{"compound": "G-La₂Si₂O₇", "experimental value": "La2Si2O7 (phase not stated): refractive index 1.752 (at 589 nm, least principal value)", "method": "r2SCAN", "high-frequency dielectric constant ε_∞": 3.22, "lattice contribution to the static dielectric constant": 10.1, "refractive index": 1.80, "optical anisotropy Δn": 0.007, "R (below E_g)": 0.081, "high-frequency polarizability α_∞ [Å³ per formula unit]": 16.0}
{"compound": "SrCu3O4", "space_group": "Cmmm", "method": "r²SCAN and HSE06", "high-frequency dielectric constant ε_∞": 4.38, "lattice contribution to the static dielectric constant": 4.79, "refractive index": 2.09, "optical anisotropy Δn": 0.508, "R (below E_g)": 0.125, "high-frequency polarizability α_∞ [Å³ per formula unit]": 13.4}
{"compound": "Sr₃SF₃", "space_group": "R3̄", "method": "HSE06", "high-frequency dielectric constant ε_∞": 3.96, "refractive index": 1.99, "optical anisotropy Δn": 0.068, "R (below E_g)": 0.109, "high-frequency polarizability α_∞ [Å³ per formula unit]": 18.3}
{"compound": "Ba₂Sr₂CaTi₅O₁₅", "space_group": "Pm", "method": "r2SCAN", "high-frequency dielectric constant ε_∞": 5.39, "refractive index": 2.32, "optical anisotropy Δn": 0.106, "R (below E_g)": 0.158, "high-frequency polarizability α_∞ [Å³ per formula unit]": 43.6, "highest polar LO phonon frequency [cm^-1]": 825}